With transition-state theory on r2SCAN+rVV10 (no better than guessing on published processes), we obtain for the initial uptake of HfI4 after the inhibitor aniline (100 Pa; a layer with a one-molecule gap in each cell wherever it stays) on W(110) (bare) against a-Si₃N₄ terminated by NH₂ at 4.3 per nm² and NH at 4.3 per nm² (precursor partial pressure 10 Pa) (remark: this method missed its lab check on sticking probabilities; first steps on ideal surfaces, not a film's selectivity; one patch of a glass that a learned potential made; the slab has a lower form; this approach missed its lab check on selectivity; uptake on Si3N4 may be too high; uptake on W(110) may be too high) a log10 of the uptake rate on W(110) over that on Si3N4 (150 °C) of 0.0, a log10 of the uptake rate on W(110) over that on Si3N4 (250 °C) of 0.0 and a log10 of the uptake rate on W(110) over that on Si3N4 (350 °C) of 0.0.